Computed values

compound; symmetry; case; functional; remark; result
CrLaC₂; Amm2, No. 38; at a pressure of 4 GPa; BLYP; -; "average DOS within approximately ±0.2 eV of the Fermi level 0.371 states/eV per atom; average Fermi velocity 2.480 10⁵ m/s; spin polarisation of the electronic states near the Fermi level 6.27 %; largest on-site spin moment 1.386 μ_B"
CrRu8; I4/mmm; -; r2SCAN; -; average DOS within approximately ±0.2 eV of the Fermi level 1.142 states/eV per atom
AlMn₂MoB₄; Pmmm, No. 47; -; LDA; -; "average DOS within approximately ±0.2 eV of the Fermi level 0.555 states/eV per atom; spin polarisation of the electronic states near the Fermi level 26.32 %; largest on-site spin moment 0.919 μ_B"
SnHg₂S₂Te; I4/mmm, No. 139; at a pressure of 1.5 GPa; PBEsol; -; average DOS within approximately ±0.2 eV of the Fermi level 0.293 states/eV per atom
Pt3Ag5; R-3m; -; PBEsol; doubtful; average DOS within approximately ±0.2 eV of the Fermi level 0.384 states/eV per atom
ReV; Imma, No. 74; -; HSE06; -; "average DOS within approximately ±0.2 eV of the Fermi level 0.363 states/eV per atom; average Fermi velocity 6.820 10⁵ m/s"
Cr₂Ta₅; R3̄m, No. 166; with the lattice vectors of Ta₅Mo₂; WC; -; average DOS within approximately ±0.2 eV of the Fermi level 1.143 states/eV per atom
niobium metal (Nb); Im3̄m, No. 229; -0.8% equibiaxial strain in (110); AM05; -; "average DOS within approximately ±0.2 eV of the Fermi level 1.553 states/eV per atom; average Fermi velocity 5.499 10⁵ m/s"